Computed values

Calculations on N on O's site next to a vacancy of Mg in MgO (Fm-3m) (charge 0, spin 1/2, about Cs symmetry, nucleus: Mg with 5 O at 2.03 to 2.16 Å and 1 N at 2.21 Å, 2.21 Å from the atom with the most spin, mean of 2 alike) with DD-PBE0 on HSE06 geometries (remark: this charge is never the stable one) yield a ²⁵Mg quadrupolar coupling constant C$_{Q}$ of 3.08 MHz and a ∫(ρ↑ − ρ↓) dV over the atom's Voronoi cell of -0.002 electrons.
With r2SCAN meta-GGA, we obtain for Au substituted at the Ti position in non-crystalline TiN (avg. over sites) (remark: not checked against measurements; a learned potential made the glass; some hops differ from the host atom's; some hops don't start from their lowest state; only 2 sites gave a value; sites were chosen for an easy hop of the host's atom) an impurity–vacancy binding energy with a neighboring V_Ti (positive values mean attraction) of -0.17 eV.
Calculations on Si-site Os in NiSi$_{2}$ (Fm$\bar{3}$m, No. 225) (chemical potentials bounded by the elemental phases or spontaneous vacancy formation, competing compounds not considered) with RPBE on r2SCAN geometries (remark: not checked against measurements) yield a solution energy of Os under Ni-rich conditions, relative to bulk Os of 0.33 eV and a solution energy of Os under Si-rich conditions, relative to bulk Os of 0.80 eV.
With rev-vdW-DF2, we obtain for the reaction Mo(CH2CHCH2)Cp(CO)2* → MoCp(CO)2* + CH2CHCH2* on Mo(321) precovered with 1.8 CH2CHCH2 per nm² (in-plane cell area 1.67 nm²) (remark: this method missed its lab check on clean surfaces' barriers; the layer rearranges into a higher form than its reference, and a lower one may exist; an adsorbate's ring lies on the surface, and has nearly left its metal; the barrier may be far too high, as the path may not begin at the reactant's lowest pose; the search may have missed a lower arrangement of the layer; the saddle is mainly another motion than the bond's breaking) an E$_{TS}$ − E$_{IS}$, with the adsorbed reactant as initial state of 1.05 eV.
Calculations on an O atom (bonded to 1 In and 3 Zn; 3.29 Å from the defect) at an O vacancy holding one H (charge +1; as H on metal; the missing O was bonded to 4 In; nearest metals In at 2.1 Å, In at 2.2 Å, In at 2.4 Å, In at 2.7 Å and Zn at 3.0 Å) in amorphous multicomponent oxide with In, Ga and Zn cations in a mole ratio of 2:1:3 with r2SCAN meta-GGA (remark: not checked against measurements; a learned potential made the glass; without the cell's charged background, about 0.2 eV higher per unit of positive charge; with the core hole its sign may differ) yield an initial-state O 1s core-level shift (CLS) from the mean O binding energy in the defect-free film of 0.09 eV and an initial-state contribution to the O 1s binding energy shift, referenced to the same atom with no defect present of 0.12 eV.
Calculations on the etch step (*O)2SiF2 + F(g) → (*O)SiF3 + *O• (F• breaking the Si-O back bond, from the Si side; once the site has reacted with 1 HF) on α-cristobalite SiO2(101) with 4.9 F per nm² (1.63 nm² cell) with r2SCAN+rVV10 yield a QTAIM charge of the reacting Si atom in the transition state of 3.39 e, a QTAIM charge of the reacting O atom in the transition state of -1.41 e and a QTAIM charge of the reacting F atom in the transition state of -0.32 e.
Calculations on the reaction Ti(CH3CH(CH3)O)4* → Ti(CH3CH(CH3)O)3(CH3C(CH3)O)* + H* on Si-terminated C54-TiSi2(111) precovered with 3.3 N(CH3)2 per nm² (in-plane cell area 1.82 nm²) with rev-vdW-DF2 (remark: this method missed its lab check on clean surfaces' barriers; it binds differently on the clean surface) yield a coverage-induced shift of the transition-state energy from its clean-surface value, both relative to the gas phase of 1.68 eV.
Calculations on SiHCl$_{3}$* → SiHCl$_{2}$* + Cl* on CsCl-type RuSi(110), Ru/Si termination, 3.1 PF$_{3}$ per nm² precoverage (in-plane cell area 0.97 nm²) with harmonic transition-state theory on optB88-vdW//rev-vdW-DF2 (remark: the same calculation in rev-vdW-DF2 missed its lab check on clean surfaces' barriers; the path may rise further; only an estimate, as no saddle converged) yield a base-10 logarithm of the forward reaction rate constant in s⁻¹ at 200 °C of 5.6, a base-10 logarithm of the forward reaction rate constant in s⁻¹ at 300 °C of 6.6, a base-10 logarithm of the forward reaction rate constant in s⁻¹ at 400 °C of 7.3, a log10 of the backward rate constant in site⁻¹ s⁻¹ at 300 °C and unit coverages of 2.6 and a log10 of the reactive sticking coefficient at 300 °C, neglecting site blocking by the layer of -4.3.